(2,4-dimethylpentadienyl)(ethylcyclopentadienyl)ruthenium adsorbed on amorphous SiO2 with 4.1 OH per nm², coverage 0.69 per nm², intact / HSE06-D3//r2SCAN+rVV10 (remark: the same calculation in r2SCAN+rVV10 missed its lab check; one small patch, and a learned potential made the glass; the surface is metastable, as it has a lower form) / adsorption energy (negative if bound): -1.32 eV
cyclo[CH2CH2CH2CH2CH2CH2] adsorbed on Si-terminated Mo5Si3(110) / rev-vdW-DF2 (remark: this method missed its lab check) / adsorption energy E_ads (negative = bound): -0.49 eV / energy of formation from CH₄(g) and H₂(g): 3.32 eV
SiH₄ adsorbed on (CH₃)₃CN-precovered Mo(110) with 1.7 (CH₃)₃CN per nm², 1.75 nm² cell / RPBE//rev-vdW-DF2 (remark: the same calculation in rev-vdW-DF2 missed its lab check on clean surfaces; an adsorbed state may be short-lived; it may split as it lands) / adsorption energy E_ads (negative = bound): -1.89 eV
O2 adsorbed on hydroxylated monoclinic HfO2(-111), with 2.3 terminal OH and 2.3 bridging OH per nm², coverage 0.76 per nm², intact / rev-vdW-DF2//r2SCAN+rVV10 (remark: not checked against measurements) / adsorption energy (negative if bound): -0.20 eV
H₂ adsorbate on Ru(101̄5) / RPBE//rev-vdW-DF2 (remark: the same calculation in rev-vdW-DF2 missed its lab check) / adsorption energy E_ads (negative = bound): -0.41 eV
atomic N on the H-terminated Si(110) surface, with every outermost Si atom capped by one H, coverage 0.80 per nm² / ωB97M-V//r2SCAN+rVV10 (remark: not checked against measurements; at best metastable, as a reacted form is lower in r2SCAN+rVV10; a bond of the surface opens) / adsorption energy (negative if bound): -3.82 eV / energy of adsorption from half an isolated N₂ molecule: 1.19 eV
MeNCH2 adsorbed on bare Cu(111), coverage 1.14 per nm², intact / r2SCAN+rVV10 (remark: this method missed its lab check) / adsorption energy (negative if bound): -0.96 eV
SO2 adsorbed on bare cubic TaN(100), distorted, coverage 0.65 per nm², intact / r2SCAN+rVV10 (remark: this method missed its lab check; distant slab atoms move, so it may depend on the cell's size; the thin slab distorts; the surface is metastable, as it has a lower form) / adsorption energy (negative if bound): -3.87 eV
SiH3(NMe2) adsorbed on a free monolayer of MoS2, with one top S in 16 missing, coverage 0.72 per nm², intact / r2SCAN+rVV10 (remark: not checked against measurements) / adsorption energy (negative if bound): -0.47 eV
SiMe3(NMe2) adsorbed on bare MgO(100), coverage 0.71 per nm², intact / HSE06-D3//r2SCAN+rVV10 (remark: not checked against measurements) / adsorption energy (negative if bound): -1.14 eV
atomic Cl adsorbed on bare bixbyite Y2O3(111), coverage 0.52 per nm² / RPBE-D3//r2SCAN+rVV10 (remark: not checked against measurements; the gap nearly closes, so it's sensitive to the cell and method) / adsorption energy (negative if bound): -2.48 eV / energy of adsorption from half an isolated Cl₂ molecule: -1.19 eV
HCl adsorbed on Si-terminated C54-TiSi2(111) precovered with 10.3 Cl per nm², 1.36 nm² cell / optB88-vdW//rev-vdW-DF2 (remark: the same calculation in rev-vdW-DF2 missed its lab check on clean surfaces; the surface itself rearranges; the layer rearranges into a lower form than its reference; an adsorbed state may be short-lived; the layer has a lower arrangement that the search missed; may include a further rebuilding of the surface) / adsorption energy E_ads (negative = bound): -0.26 eV / change in adsorption energy relative to the clean surface (positive = weaker binding): 0.00 eV